Calculated properties

PBEsol gives Ge migration by the interstitial mechanism in zinc-blende GaAs (F-43m) (path: the lowest for long-range travel, charge 0) (remark: the same calculation in r2SCAN missed its lab check) a minimum eigenvalue of ΔPij = Pij(saddle) − ⟨Pij(ground state)⟩, averaged over orientations, P being the elastic dipole tensor (positive for expansion) of -5.5 eV, an intermediate principal component of the activation elastic dipole, saddle point minus orientation-averaged ground state (positive if it expands the crystal) of 0.3 eV and a largest principal value of the saddle-point elastic dipole tensor relative to the orientationally averaged ground-state dipole tensor (positive for lattice expansion) of 2.8 eV.

HSE06 gives diffusion of interstitial Ni in cuprite (Cu2O) (path: the lowest for long-range travel, charge +1) (remark: a rival form or path lies close; the supercell may bias an open shell's anisotropy; not checked against measurements) a minimum eigenvalue of ΔPij = Pij(saddle) − ⟨Pij(ground state)⟩, averaged over orientations, P being the elastic dipole tensor (positive for expansion) of -6.7 eV, an intermediate principal component of the activation elastic dipole, saddle point minus orientation-averaged ground state (positive if it expands the crystal) of -4.1 eV and a largest principal value of the saddle-point elastic dipole tensor relative to the orientationally averaged ground-state dipole tensor (positive for lattice expansion) of -3.8 eV.

r2SCAN gives diffusion of interstitial Mo in theta-Al2O3 (C2/m) (path: the lowest for long-range travel along one line, charge +2) (remark: a rival form or path lies close; the supercell may bias an open shell's anisotropy; not checked against measurements) a minimum eigenvalue of ΔPij = Pij(saddle) − ⟨Pij(ground state)⟩, averaged over orientations, P being the elastic dipole tensor (positive for expansion) of -28.0 eV, an intermediate principal component of the activation elastic dipole, saddle point minus orientation-averaged ground state (positive if it expands the crystal) of 7.4 eV and a largest principal value of the saddle-point elastic dipole tensor relative to the orientationally averaged ground-state dipole tensor (positive for lattice expansion) of 24.4 eV.

PBEsol gives migration of the N_O–V_O pair in zircon-type ZrSiO4 (path: the lowest for long-range travel, charge -1) (remark: a rival form or path lies close; not checked against measurements) a minimum eigenvalue of ΔPij = Pij(saddle) − ⟨Pij(ground state)⟩, averaged over orientations, P being the elastic dipole tensor (positive for expansion) of 8.5 eV, an intermediate principal component of the activation elastic dipole, saddle point minus orientation-averaged ground state (positive if it expands the crystal) of 8.8 eV and a largest principal value of the saddle-point elastic dipole tensor relative to the orientationally averaged ground-state dipole tensor (positive for lattice expansion) of 17.9 eV.

r2SCAN predicts that diffusion of interstitial K in rhombohedral LaAlO3 (R-3c) (path: the lowest for long-range travel, charge +1) (remark: rough, as the host's stress is far from linear; a rival form or path lies close; not checked against measurements) has a minimum eigenvalue of ΔPij = Pij(saddle) − ⟨Pij(ground state)⟩, averaged over orientations, P being the elastic dipole tensor (positive for expansion) of -7.0 eV, an intermediate principal component of the activation elastic dipole, saddle point minus orientation-averaged ground state (positive if it expands the crystal) of 4.9 eV and a largest principal value of the saddle-point elastic dipole tensor relative to the orientationally averaged ground-state dipole tensor (positive for lattice expansion) of 21.0 eV.

r2SCAN gives diffusion of interstitial Ru in rutile SnO2 (P4_2/mnm) (path: the lowest for long-range travel, charge +2) (remark: a change of spin could lower the barrier; a rival form or path lies close; the supercell may bias an open shell's anisotropy; not checked against measurements) a minimum eigenvalue of ΔPij = Pij(saddle) − ⟨Pij(ground state)⟩, averaged over orientations, P being the elastic dipole tensor (positive for expansion) of -17.6 eV, an intermediate principal component of the activation elastic dipole, saddle point minus orientation-averaged ground state (positive if it expands the crystal) of 18.6 eV and a largest principal value of the saddle-point elastic dipole tensor relative to the orientationally averaged ground-state dipole tensor (positive for lattice expansion) of 23.4 eV.

RPBE predicts that migration of the Ag_Pt–V_Pt pair in face-centered cubic Pt (path: the lowest for long-range travel) (remark: a rival form or path lies close; the same calculation in PBEsol missed its lab check) has a minimum eigenvalue of ΔPij = Pij(saddle) − ⟨Pij(ground state)⟩, averaged over orientations, P being the elastic dipole tensor (positive for expansion) of -0.7 eV, an intermediate principal component of the activation elastic dipole, saddle point minus orientation-averaged ground state (positive if it expands the crystal) of 3.2 eV and a largest principal value of the saddle-point elastic dipole tensor relative to the orientationally averaged ground-state dipole tensor (positive for lattice expansion) of 9.2 eV.

r2SCAN predicts that migration of the Y_Sc–V_Sc pair in bixbyite Sc2O3 (path: the lowest for long-range travel along one line, charge -3) (remark: a rival form or path lies close; not checked against measurements) has a minimum eigenvalue of ΔPij = Pij(saddle) − ⟨Pij(ground state)⟩, averaged over orientations, P being the elastic dipole tensor (positive for expansion) of -10.2 eV, an intermediate principal component of the activation elastic dipole, saddle point minus orientation-averaged ground state (positive if it expands the crystal) of 0.5 eV and a largest principal value of the saddle-point elastic dipole tensor relative to the orientationally averaged ground-state dipole tensor (positive for lattice expansion) of 11.6 eV.

HSE06 predicts that diffusion of interstitial He in cubic BN (path: the lowest for long-range travel, charge 0) (remark: not checked against measurements) has a minimum eigenvalue of ΔPij = Pij(saddle) − ⟨Pij(ground state)⟩, averaged over orientations, P being the elastic dipole tensor (positive for expansion) of -10.4 eV, an intermediate principal component of the activation elastic dipole, saddle point minus orientation-averaged ground state (positive if it expands the crystal) of 10.9 eV and a largest principal value of the saddle-point elastic dipole tensor relative to the orientationally averaged ground-state dipole tensor (positive for lattice expansion) of 10.9 eV.

HSE06 gives migration of the S_O–V_O pair in C-type Y2O3 (path: the lowest for long-range travel, charge +2) (remark: a rival form or path lies close; not checked against measurements) a minimum eigenvalue of ΔPij = Pij(saddle) − ⟨Pij(ground state)⟩, averaged over orientations, P being the elastic dipole tensor (positive for expansion) of -10.1 eV, an intermediate principal component of the activation elastic dipole, saddle point minus orientation-averaged ground state (positive if it expands the crystal) of 7.4 eV and a largest principal value of the saddle-point elastic dipole tensor relative to the orientationally averaged ground-state dipole tensor (positive for lattice expansion) of 11.1 eV.

PBEsol gives diffusion of interstitial Cl in zincblende ZnS (F-43m) (path: the lowest for long-range travel, charge -1) (remark: not checked against measurements) a minimum eigenvalue of ΔPij = Pij(saddle) − ⟨Pij(ground state)⟩, averaged over orientations, P being the elastic dipole tensor (positive for expansion) of -10.7 eV, an intermediate principal component of the activation elastic dipole, saddle point minus orientation-averaged ground state (positive if it expands the crystal) of -6.0 eV and a largest principal value of the saddle-point elastic dipole tensor relative to the orientationally averaged ground-state dipole tensor (positive for lattice expansion) of 7.8 eV.

PBEsol predicts that migration of the Be_Ca–V_Ca pair in α-CaF2 (path: the lowest for long-range travel, charge -2) (remark: not checked against measurements) has a minimum eigenvalue of ΔPij = Pij(saddle) − ⟨Pij(ground state)⟩, averaged over orientations, P being the elastic dipole tensor (positive for expansion) of -3.0 eV, an intermediate principal component of the activation elastic dipole, saddle point minus orientation-averaged ground state (positive if it expands the crystal) of 5.0 eV and a largest principal value of the saddle-point elastic dipole tensor relative to the orientationally averaged ground-state dipole tensor (positive for lattice expansion) of 12.4 eV.

r2SCAN predicts that diffusion of interstitial B in bromellite (BeO) (path: the lowest for long-range travel, charge +3) (remark: depends on the cell's size; not checked against measurements) has a minimum eigenvalue of ΔPij = Pij(saddle) − ⟨Pij(ground state)⟩, averaged over orientations, P being the elastic dipole tensor (positive for expansion) of 6.9 eV, an intermediate principal component of the activation elastic dipole, saddle point minus orientation-averaged ground state (positive if it expands the crystal) of 10.8 eV and a largest principal value of the saddle-point elastic dipole tensor relative to the orientationally averaged ground-state dipole tensor (positive for lattice expansion) of 13.3 eV.